| formula | space group | theory | remark | magnetic moment per atom [μB per atom] | experiment |
|---|---|---|---|---|---|
| InGa35N36 | P3m1, no. 156 | r²SCANh | - | 0.0 | - |
| Zr4CN3 | R-3m | GGA-PBEsol | - | 0.0 | - |
| Zn8Al15BO32 | R-3m, no. 166 | r²SCANh | - | 0.0 | - |
| Hf3Os | Immm, no. 71 | r²SCAN | - | 0.0 | - |
| TmRh6Si4 | P-6m2, no. 187 | r²SCAN | 4f moments left out | 0.0 | - |
| BaPd2Zn2 | I4/mmm, no. 139 | r²SCAN+rVV10 | - | 0.0 | - |
| Bi16Sc15TaO48 | R3, no. 146 | r²SCAN | - | 0.0 | - |
| Bi2SiO5 | Cmc21 | r²SCAN+D4 | - | 0.0 | - |
| Sr3AgSn3 | C2/m | GGA-PBEsol | - | 0.0 | - |
| Ca2NbO4 | Pbam, no. 55 | r²SCAN | - | 0.0 | - |
| Be8AlSn7As16 | I-4, no. 82 | r²SCANh | - | 0.0 | - |
| Li2Tl2GeTe4 | Fmm2, no. 42 | r²SCAN+rVV10 | - | 0.0 | - |
| MgHgSi2As4 | I-4, no. 82 | r²SCANh | - | 0.0 | - |
| SrH(OH) | P21/m, no. 11 | HSE | - | 0.0 | - |
| CaScH5 | C2/c, no. 15 | r²SCAN | - | 0.0 | - |
| Co2ZrAl | Fm-3m | r²SCAN | - | 0.0 | saturation moment per atom = 0.152 μB (at 4.2 or 5 K) |
| SrTcO3 | Pnma | r²SCAN | - | 0.0 | - |
| LuAuAl | Pnma, no. 62 | r²SCAN | - | 0.0 | - |
| Cu2HgSnSe2S2 | C2, no. 5 | r²SCAN | - | 0.0 | - |
| CoPt7 | Fm-3m, no. 225 | r²SCAN | - | 0.6 | - |
| Mo3N2 | R-3m, no. 166 | r²SCAN+rVV10 | - | 0.0 | - |
| L12 Fe3Ga | - | r²SCAN | - | 1.8 | - |
| Sr3Ni4As4 | Immm, no. 71 | r²SCAN+rVV10 | - | 0.0 | - |
| ScMg2Pt | Cmcm, no. 63 | r²SCAN | - | 0.0 | - |
| Cu2ZnGeTe2S2 | Pmn21, no. 31 | HSEsol | - | 0.0 | - |
| PdAl31Bi16P16 | C2, no. 5 | r²SCAN+rVV10 | the magnetic order is undecided | 0.0 | - |
| TaPd5 | Cmmm, no. 65 | r²SCAN | - | 0.0 | - |
| ordered CdSe0.25S0.75 | P-43m, no. 215 | r²SCAN | - | 0.0 | - |
| Ba2MgB6O12 | R-3, no. 148 | HSE | - | 0.0 | - |
| Mn6Co5Ge | P3m1, no. 156 | r²SCAN | - | 1.6 | - |
| BaCu2SnSe4 | Ama2, no. 40 | HSE06+D3 | - | 0.0 | - |
| Ba3In2 | C2/c, no. 15 | r²SCAN+rVV10 | - | 0.0 | - |